Calculated properties

[r²SCAN] Zr3CdB4 (P-6m2, No. 187): bulk modulus = 155 GPa
[r²SCAN] Ta (Pm-3n): bulk modulus = 207 GPa [observed: Ta (bcc, Im-3m): bulk modulus = 194 GPa (isothermal, Birch-Murnaghan fit, static compression)]
[r²SCAN] CuSi2P3 (Cc, No. 9): bulk modulus = 105 GPa
[r²SCAN+rVV10] MgGa2Te4 (R-3m): bulk modulus = 29 GPa
[r²SCAN] HfZr2Ge (P42/n, No. 86): bulk modulus = 120 GPa
[r²SCAN] LiBeAl3Si33C36 (Cm, No. 8): bulk modulus = 220 GPa
[r²SCAN] CoRuGa2 (Fm-3m, No. 225): bulk modulus = 186 GPa
[r²SCAN] Zr3Ge2 (P4/mbm, No. 127): bulk modulus = 131 GPa
[r²SCAN] LiInSiO4 (Pnma): bulk modulus = 112 GPa
[r²SCAN] NaCa3RuO6 (R-3c, No. 167): bulk modulus = 113 GPa
[r²SCAN] Mg3Hf4Co4Cu3Sb7 (Imm2): bulk modulus = 113 GPa
[r²SCAN] Sc2Nb5C5 (P-1): bulk modulus = 197 GPa
[r²SCAN] L10 iron palladium: bulk modulus = 179 GPa
[r²SCAN+rVV10] Sn4SF6 (R3): bulk modulus = 25 GPa
[r²SCAN+rVV10] NaLiSi10O21 (P-1): bulk modulus = 39 GPa
[r²SCAN] ScTi3C3N (R3m, No. 160): bulk modulus = 246 GPa
[r²SCAN+rVV10] Nb3SbSe6 (P6322, No. 182): bulk modulus = 68 GPa
[r²SCAN+rVV10] lutetium tritelluride (LuTe3) (P21/c, No. 14): bulk modulus = 28 GPa
[r²SCAN] In2Rh2O7 (Fd-3m, No. 227): bulk modulus = 216 GPa
[r²SCAN+rVV10] ScSbSe3 (Fddd): bulk modulus = 41 GPa
[r²SCAN] Ba3Hf5O13 (Pmma, No. 51): bulk modulus = 175 GPa
[r²SCAN] Ge2Ru3O10 (Cmmm, No. 65): bulk modulus = 259 GPa
[r²SCAN+rVV10] Rb2Ba3Si4Te4O24 (R-3, No. 148): bulk modulus = 103 GPa
[r²SCAN] InAlSiS4 (I222, No. 23): bulk modulus = 21 GPa
[r²SCAN] Ba4ZrO6 (R-3c, No. 167): bulk modulus = 83 GPa
[r²SCAN+rVV10] AlNbSe2I5 (C2/m, No. 12): bulk modulus = 14 GPa
[r²SCAN] Cu2PdAuO4 (Pnnm, No. 58): bulk modulus = 161 GPa
[r²SCAN+rVV10] Y4Si9 (P-6, No. 174): bulk modulus = 86 GPa
[r²SCAN+U+rVV10] potassium metavanadate (KVO3) (Pbcm, No. 57): bulk modulus = 37 GPa [observed: bulk modulus = 84.7 GPa (single crystal, linear P-V fit, diamond-anvil single-crystal XRD)]
[r²SCAN] CaHfN2 (P63/mmc, No. 194): bulk modulus = 178 GPa
[r²SCAN] Al2Ti4N3 (P-3m1, No. 164): bulk modulus = 184 GPa
[r²SCAN] Er8Os5Ag3 (Pm-3m, No. 221): bulk modulus = 121 GPa